Simulation summary

- conversion of H2O2 and Si(GeH3)2(OSiH3)2 to H2O and Si(GeH3)(OGeH3)(OSiH3)2 in an aqueous medium, 1 M undissociated species in pure water, implicit solvent only: PBE0-D3(BJ)/SMD//B3LYP-D4 (remark: checked against only a few measurements) Gibbs energy of reaction at 25 °C -451.0 kJ/mol
- SiF on the (110) surface of molybdenum precovered with 14.3 silicon atoms per nm², in-plane cell area 1.12 nm²: r2SCAN+rVV10//rev-vdW-DF2 (remark: the same calculation in rev-vdW-DF2 missed its lab check on clean surfaces) formation energy (against HF(g), SiH4(g) and H2(g)) -1.56 eV, change in adsorption energy from the clean surface (positive if weaker) 1.27 eV
- a free-standing (100) film of 8 cation layers cut from tetragonal (P42/nmc) Hf0.5Zr0.5O2, indexed on a 3.6 × 3.6 × 5.2 Å cell, Hf and Zr in alternate planes, at -1.5% biaxial strain, bare: r2SCAN+rVV10 (remark: this method missed its lab check; the film left that phase as it relaxed, and what it became depends on the search) change from the bulk in the spacing between cation layers 1 and 2 (counted from the surface, mean of both faces) -32.9 %, change from the bulk in the spacing between cation layers 2 and 3 (counted from the surface, mean of both faces) 35.8 %, change from the bulk in the spacing between cation layers 3 and 4 (counted from the surface, mean of both faces) -24.4 %, change from the bulk in the spacing between cation layers 4 and 5 (counted from the surface, mean of both faces) 29.5 %
- COH* → CO* + H* step on the Si-terminated IrSi(011) slab (axes b < a < c): rev-vdW-DF2 (remark: this method missed its lab check) activation barrier from the adsorbed reactant 0.58 eV